the (210) surface of antipolar orthorhombic (Pbca) HfO2, long axis a, with water at a chemical potential of -1.0 eV from a free molecule's energy at 0 K, lowest termination found by r²SCAN+rVV10 (remark: not checked against measurements) => water coverage 8.2 H2O per nm²
(110) surface of rock salt (Fm-3m) GaN, Δμw = -1.5 eV relative to an isolated H2O molecule at 0 K, most stable of the terminations sampled by r²SCAN+rVV10 (remark: not checked against measurements) => water coverage 9.9 H2O per nm²